Computed values

Compound; Space group; System; Functional; Remark; Result
Fe2CoPt; Pmmm; -; EAM (force field); -; lowest zone-center optical phonon frequency (negative if imaginary) 86.83 cm^-1
monoclinic AlGa3In2P6; Cm; -; r2SCAN+D3(BJ); doubtful: the average over energy may be far from the value at the Fermi level itself, and can even change the other way; electronic DOS in a window of about ±0.4 eV centered on the Fermi energy 0.226 states/eV per atom
tetragonal Pb3S2Se; I4/mmm; +2.4% biaxial strain in the (001) plane; GGA-PBEsol; -; orientationally averaged effective hole mass (harmonic average) 0.156 m_e
CdMg4O5; I-4m2; -; GGA-PBEsol; -; formation energy per atom -2.3 eV/atom